DFT results

According to r²SCAN+rVV10, As2PdRb4S8 in P-1, #2 has a mean Bader basin volume (Rb) of 28.2 Å³, a mean Bader basin volume (Pd) of 19.7 Å³, a mean Bader basin volume (As) of 14.6 Å³ and a mean Bader basin volume (S) of 32.8 Å³. At the r2SCAN level, Ca3Ga8Ni3 in Immm, #71 shows a mean Bader basin volume (Ca) of 13.4 Å³, a mean Bader basin volume (Ni) of 16.2 Å³ and a mean Bader basin volume (Ga) of 19.5 Å³. According to r2SCAN, MnFe15 in Pm-3m has a mean Bader basin volume (Mn) of 11.7 Å³ and a mean Bader basin volume (Fe) of 11.8 Å³. At the r2SCAN level, CrGeRh2 in I4/mmm, #139 shows a mean Bader basin volume (Rh) of 15.8 Å³, a mean Bader basin volume (Cr) of 9.7 Å³ and a mean Bader basin volume (Ge) of 13.1 Å³. According to r2SCAN, Ta2PdGa3 in P63/mmc has a mean Bader basin volume (Ta) of 16.7 Å³, a mean Bader basin volume (Pd) of 17.4 Å³ and a mean Bader basin volume (Ga) of 13.6 Å³. According to r²SCAN+U, Br6CeNaRb2 in P21/c, #14 has a mean Bader basin volume (Rb) of 30.1 Å³, a mean Bader basin volume (Na) of 9.8 Å³, a mean Bader basin volume (Ce) of 20.8 Å³ and a mean Bader basin volume (Br) of 44.6 Å³. According to r2SCAN, Sc2Pt2CuZn in Ibam has a mean Bader basin volume (Sc) of 10.8 Å³, a mean Bader basin volume (Pt) of 26.8 Å³, a mean Bader basin volume (Cu) of 13.6 Å³ and a mean Bader basin volume (Zn) of 13.2 Å³. At the r2SCAN level, Ge3Pd2Sc2 in Cmcm, #63 shows a mean Bader basin volume (Sc) of 12.0 Å³, a mean Bader basin volume (Pd) of 18.8 Å³ and a mean Bader basin volume (Ge) of 20.4 Å³. According to r2SCAN, CoIrSc4 in C2/c, #15 has a mean Bader basin volume (Sc) of 13.3 Å³, a mean Bader basin volume (Co) of 25.4 Å³ and a mean Bader basin volume (Ir) of 39.4 Å³. According to r²SCAN+rVV10, As2CrRb2 in Ibam, #72 has a mean Bader basin volume (Rb) of 30.7 Å³, a mean Bader basin volume (Cr) of 13.7 Å³ and a mean Bader basin volume (As) of 42.8 Å³. According to r2SCAN, BNi3 in P21/m, #11 has a mean Bader basin volume (Ni) of 10.2 Å³ and a mean Bader basin volume (B) of 6.7 Å³. At the r2SCAN level, CoIrPtTa in Pmmm, #47 shows a mean Bader basin volume (Ta) of 11.8 Å³, a mean Bader basin volume (Co) of 10.8 Å³, a mean Bader basin volume (Ir) of 17.3 Å³ and a mean Bader basin volume (Pt) of 17.4 Å³. According to r²SCAN+rVV10, BaCrSe2 in P4/nmm has a mean Bader basin volume (Ba) of 28.1 Å³, a mean Bader basin volume (Cr) of 12.9 Å³ and a mean Bader basin volume (Se) of 33.9 Å³. At the r2SCAN level, In2Pd2Pt3 in C2/m, #12 shows a mean Bader basin volume (Pd) of 16.4 Å³, a mean Bader basin volume (Pt) of 17.9 Å³ and a mean Bader basin volume (In) of 14.2 Å³. According to r2SCAN, Cu7O16Y4 in P-1, #2 has a mean Bader basin volume (Y) of 11.8 Å³, a mean Bader basin volume (Cu) of 9.1 Å³ and a mean Bader basin volume (O) of 11.8 Å³. According to r2SCAN, AuF4Rb2 in P4/mmm, #123 has a mean Bader basin volume (Rb) of 24.8 Å³, a mean Bader basin volume (Au) of 21.1 Å³ and a mean Bader basin volume (F) of 16.3 Å³. At the r²SCAN+U level, YNi7O12 in Im-3 shows a mean Bader basin volume (Y) of 11.6 Å³, a mean Bader basin volume (Ni) of 7.7 Å³ and a mean Bader basin volume (O) of 10.0 Å³. According to r2SCAN, Cu5Si in Cmmm, #65 has a mean Bader basin volume (Cu) of 11.3 Å³ and a mean Bader basin volume (Si) of 13.0 Å³. According to r2SCAN, CaInSn2 in P4/mmm, #123 has a mean Bader basin volume (Ca) of 14.4 Å³, a mean Bader basin volume (In) of 27.5 Å³ and a mean Bader basin volume (Sn) of 31.7 Å³. At the r2SCAN level, CaMgP in I4/mmm, #139 shows a mean Bader basin volume (Ca) of 14.3 Å³, a mean Bader basin volume (Mg) of 6.9 Å³ and a mean Bader basin volume (P) of 37.7 Å³. At the r2SCAN level, GaMnPt5 in P4/mmm, #123 shows a mean Bader basin volume (Mn) of 9.6 Å³, a mean Bader basin volume (Pt) of 18.0 Å³ and a mean Bader basin volume (Ga) of 10.3 Å³. At the r2SCAN level, Ge2MgRu2 in P4/mbm, #127 shows a mean Bader basin volume (Mg) of 5.8 Å³, a mean Bader basin volume (Ru) of 19.2 Å³ and a mean Bader basin volume (Ge) of 15.0 Å³. According to r2SCAN, Al10CaNi2 in Cmcm, #63 has a mean Bader basin volume (Ca) of 13.2 Å³, a mean Bader basin volume (Ni) of 22.5 Å³ and a mean Bader basin volume (Al) of 14.5 Å³. At the r2SCAN level, O12Pb4Ti3Zr in I4mm, #107 shows a mean Bader basin volume (Pb) of 20.1 Å³, a mean Bader basin volume (Zr) of 10.1 Å³, a mean Bader basin volume (Ti) of 7.3 Å³ and a mean Bader basin volume (O) of 13.0 Å³. According to r2SCAN, TaNb3(PO4)6 in R3 has a mean Bader basin volume (Ta) of 8.9 Å³, a mean Bader basin volume (Nb) of 9.8 Å³, a mean Bader basin volume (P) of 2.8 Å³ and a mean Bader basin volume (O) of 16.5 Å³. According to r²SCAN+rVV10, FrTe4Y in P4/nbm, #125 has a mean Bader basin volume (Fr) of 45.7 Å³, a mean Bader basin volume (Y) of 16.4 Å³ and a mean Bader basin volume (Te) of 40.1 Å³. According to r²SCAN+rVV10, Br2F4TcTl2 in C2/m, #12 has a mean Bader basin volume (Tl) of 27.9 Å³, a mean Bader basin volume (Tc) of 11.6 Å³, a mean Bader basin volume (Br) of 31.7 Å³ and a mean Bader basin volume (F) of 14.7 Å³. According to r2SCAN, Hf3Ni4Sb4 in I-42m has a mean Bader basin volume (Hf) of 14.4 Å³, a mean Bader basin volume (Ni) of 16.2 Å³ and a mean Bader basin volume (Sb) of 27.4 Å³. According to r2SCAN, Al2MgO6Sn in R3, #146 has a mean Bader basin volume (Mg) of 4.6 Å³, a mean Bader basin volume (Al) of 3.3 Å³, a mean Bader basin volume (Sn) of 9.9 Å³ and a mean Bader basin volume (O) of 12.7 Å³. At the r2SCAN level, Fe2Ni5Ir in Pbam shows a mean Bader basin volume (Fe) of 9.9 Å³, a mean Bader basin volume (Ni) of 11.0 Å³ and a mean Bader basin volume (Ir) of 16.8 Å³. At the r²SCAN+rVV10 level, Ga2I6InY in R3, #146 shows a mean Bader basin volume (Y) of 16.1 Å³, a mean Bader basin volume (In) of 32.2 Å³, a mean Bader basin volume (Ga) of 24.0 Å³ and a mean Bader basin volume (I) of 50.9 Å³. At the r2SCAN level, Bi3O7Ta in P-1, #2 shows a mean Bader basin volume (Bi) of 19.0 Å³, a mean Bader basin volume (Ta) of 9.1 Å³ and a mean Bader basin volume (O) of 14.0 Å³.